{"formula": "Al8AsN2P3Sb2", "sg": "#5", "xc": "GGA-PBEsol", "ΔE_f [eV atom⁻¹]": -0.53}
{"formula": "YCu4Ga", "sg": "Cmmm", "xc": "r2SCAN meta-GGA", "ΔE_f [eV atom⁻¹]": -0.33}
{"formula": "Mg2STe", "sg": "#8", "xc": "GGA-PBEsol", "remark": "doubtful: it relaxed to a cell whose proportions differ from the given one's by over 8%", "ΔE_f [eV atom⁻¹]": -1.06}
{"formula": "Al5As4Sb", "sg": "R-3m", "xc": "MS-B86bl", "remark": "doubtful: it includes the strain energy of another functional's geometry", "ΔE_f [eV atom⁻¹]": -0.19}
{"formula": "Al8GaSi", "sg": "#1", "xc": "PET-OMAD-S (machine-learned potential)", "remark": "doubtful", "ΔE_f [eV atom⁻¹]": 0.04}
{"formula": "PbRb2S2", "sg": "#72", "xc": "PET-OMAD-S (machine-learned potential)", "ΔE_f [eV atom⁻¹]": -0.84}
{"formula": "CrPt7", "sg": "Fm-3m", "xc": "r2SCAN meta-GGA", "ΔE_f [eV atom⁻¹]": -0.17}
{"formula": "LaNiNb2O7Cl", "sg": "P4/mmm", "xc": "r2SCAN meta-GGA", "ΔE_f [eV atom⁻¹]": -2.77}
{"formula": "TeSe3O", "sg": "P1", "xc": "HSE06 hybrid DFT", "remark": "doubtful: it includes the strain energy of another functional's geometry", "ΔE_f [eV atom⁻¹]": -0.15}
{"formula": "Ag4FeSc5", "sg": "#123", "xc": "HSE06 hybrid DFT", "ΔE_f [eV atom⁻¹]": -0.16}
{"formula": "lithium aluminum selenide", "sg": "#122", "xc": "r2SCAN-L", "remark": "doubtful: it includes the strain energy of another functional's geometry", "ΔE_f [eV atom⁻¹]": -1.21}
{"formula": "PtS6TiV", "sg": "#8", "xc": "r2SCAN+D3(BJ)", "ΔE_f [eV atom⁻¹]": -1.01}
{"formula": "CoNi4PdPt2Si4", "sg": "#38", "xc": "DFT-LDA", "remark": "doubtful: it includes the strain energy of another functional's geometry", "ΔE_f [eV atom⁻¹]": -0.67}
{"formula": "Au2S4SiZn", "sg": "#7", "xc": "DFT-LDA", "remark": "doubtful: it includes the strain energy of another functional's geometry", "ΔE_f [eV atom⁻¹]": -0.40}
{"formula": "InNi2", "sg": "#164", "xc": "r2SCAN meta-GGA", "ΔE_f [eV atom⁻¹]": -0.05}
{"formula": "Ag4BiCd4", "sg": "#139", "xc": "PET-OMat-S (machine-learned potential)", "ΔE_f [eV atom⁻¹]": 0.00}
{"formula": "AgBr2Cl2LiTl2", "sg": "#25", "xc": "r2SCAN meta-GGA", "remark": "doubtful: it includes the strain energy of another functional's geometry", "ΔE_f [eV atom⁻¹]": -1.16}
{"formula": "AlLa2Pd", "sg": "#123", "xc": "HSE06 hybrid DFT", "remark": "doubtful: it includes the strain energy of another functional's geometry", "ΔE_f [eV atom⁻¹]": -0.57}
{"formula": "Co3IrNi", "sg": "#44", "xc": "GGA-PBEsol", "ΔE_f [eV atom⁻¹]": 0.04}
{"formula": "CdMgSeTe", "sg": "#31", "xc": "GGA-PBEsol", "ΔE_f [eV atom⁻¹]": -0.76}
{"formula": "Cd5MgSSe5", "sg": "P3m1", "xc": "GGA-PBEsol", "ΔE_f [eV atom⁻¹]": -0.69}
{"formula": "Pb2Zn3HgTe6", "sg": "C2/m", "xc": "PET-OMAD-S (machine-learned potential)", "ΔE_f [eV atom⁻¹]": -0.20}
{"formula": "Pb4PdPt", "sg": "#123", "xc": "GGA-PBEsol", "ΔE_f [eV atom⁻¹]": -0.17}
{"formula": "C4H5BrAtN3", "sg": "#2", "xc": "r2SCAN+D3(BJ)", "ΔE_f [eV atom⁻¹]": -0.15}